Cd3Se2Te (space group P3m1, no. 156), +3% biaxial (0001) strain at constant perpendicular cell length; B3LYP; calculated bandgap energy: 1.09 eV
Re2Se3Te (space group P3m1); r2SCAN+rVV10; net magnetic moment μ: 0.09 μB/atom
Pb4SeTe3 (space group R-3m), -1.5% uniaxial strain along [11-20]; PET-MAD-S 1.6 (machine-learned potential); E_strained − E_unstrained: 0.903 meV per atom; uniaxial stress σ (positive in tension): -0.557 GPa
rock-salt rubidium bromide, -1% [001] uniaxial strain; PBE+D3(BJ); hole eff. mass (directional harmonic avg.): 1.377 m0; E_strained − E_unstrained: 0.848 meV per atom; uniaxial stress σ (positive in tension): -0.387 GPa